Calculated properties

stack of monoclinic HfO2(010) between TiN(001) electrodes, the stack's interface 2
functional: HSE06
remark: one small model of the interface; this method failed its lab check
metal/oxide electron barrier height: 1.05 eV

amorphous Ta2O5 layer between TiN(001) electrodes, the stack's interface 1
functional: LAK
remark: one small model of the interface; the same calculation in HSE06 failed its lab check
metal/oxide electron barrier height: 0.40 eV

a stack of amorphous SiO2 between Ru(0001) electrodes with 1.1 more O per nm², interface 1
functional: HSE06
remark: one small model of the interface; run without spin; this method failed its lab check
metal/oxide electron barrier height: 3.34 eV

Ru(0001)/a-HfO2/Ru(0001) sandwich structure, the stack's interface 2
functional: PBEsol
remark: one small model of the interface; the same calculation in HSE06 failed its lab check
metal/oxide electron barrier height: 1.89 eV

stack of monoclinic HfO2(010) between Mo(110) electrodes, the stack's interface 1
functional: LAK
remark: one small model of the interface; the same calculation in HSE06 failed its lab check
metal/oxide electron barrier height: 1.26 eV

Mo(110)/a-Al2O3/Mo(110) sandwich structure, the stack's interface 2
functional: PBEsol
remark: one small model of the interface; the same calculation in HSE06 failed its lab check
metal/oxide electron barrier height: 0.98 eV

stack of monoclinic HfO2(001) between TaC(001) electrodes, the stack's interface 1
functional: PBEsol
remark: one small model of the interface; the same calculation in HSE06 failed its lab check
metal/oxide electron barrier height: 0.45 eV

a stack of amorphous Al2O3 between TiN(001) electrodes, interface 2
functional: LAK
remark: one small model of the interface; the same calculation in HSE06 failed its lab check
metal/oxide electron barrier height: 0.75 eV

Ru(0001)/a-Al2O3/Ru(0001) sandwich structure, the stack's interface 2
functional: HSE06
remark: one small model of the interface; run without spin; this method failed its lab check
metal/oxide electron barrier height: 2.00 eV

Pt(111)/a-Al2O3/Pt(111) sandwich structure, the stack's interface 2
functional: HSE06
remark: one small model of the interface; run without spin; this method failed its lab check
metal/oxide electron barrier height: 2.51 eV

stack of monoclinic HfO2(001) between TaN(001) electrodes, the stack's interface 1
functional: HSE06
remark: one small model of the interface; this method failed its lab check
metal/oxide electron barrier height: 0.96 eV

amorphous HfO2 layer between (110)-oriented tungsten electrodes with an added O coverage of 6.2 nm⁻², the stack's interface 2
functional: r2SCAN
remark: one small model of the interface; the same calculation in HSE06 failed its lab check
metal/oxide electron barrier height: 1.00 eV

amorphous SiO2 sandwiched between TaN(001) electrodes, with extra oxygen at an areal density of 4.0 atoms/nm², the stack's interface 2
functional: PBEsol
remark: one small model of the interface; the same calculation in HSE06 failed its lab check
metal/oxide electron barrier height: 2.58 eV

amorphous ZrO2 layer between TiN(001) electrodes, the stack's interface 2
functional: PBEsol
remark: one small model of the interface; the same calculation in HSE06 failed its lab check
metal/oxide electron barrier height: 0.54 eV

amorphous Al2O3 layer between (110)-oriented tungsten electrodes with an added O coverage of 6.2 nm⁻², the stack's interface 1
functional: r2SCAN
remark: one small model of the interface; the same calculation in HSE06 failed its lab check
metal/oxide electron barrier height: 1.11 eV

stack of monoclinic HfO2(001) between Ti3AlC(001) electrodes, the stack's interface 2
functional: PBEsol
remark: one small model of the interface; the same calculation in HSE06 failed its lab check
metal/oxide electron barrier height: 0.41 eV

a stack of amorphous HfO2 between Pt(111) electrodes, interface 2
functional: r2SCAN
remark: one small model of the interface; the same calculation in HSE06 failed its lab check
metal/oxide electron barrier height: 2.88 eV

stack of orthorhombic Hf0.5Zr0.5O2 between W(001) electrodes, the stack's interface 2
functional: r2SCAN
remark: one small model of the interface; the same calculation in HSE06 failed its lab check
metal/oxide electron barrier height: 1.24 eV

Pt(111)/a-ZrO2/Pt(111) sandwich structure, the stack's interface 1
functional: HSE06
remark: one small model of the interface; run without spin; this method failed its lab check
metal/oxide electron barrier height: 2.93 eV

amorphous Al2O3 layer between TaN(001) electrodes, the stack's interface 1
functional: HSE06
remark: one small model of the interface; this method failed its lab check
metal/oxide electron barrier height: 0.67 eV

a stack of amorphous SiO2 between W(110) electrodes with 1.8 more O per nm², interface 2
functional: HSE06
remark: one small model of the interface; this method failed its lab check
metal/oxide electron barrier height: 2.91 eV

a stack of amorphous HfO2 and amorphous SiO2 between TiN(001) electrodes with 1.7 more O per nm², interface 2 (with the amorphous SiO2)
functional: LAK
remark: one small model of the interface; the same calculation in HSE06 failed its lab check
metal/oxide electron barrier height: 2.54 eV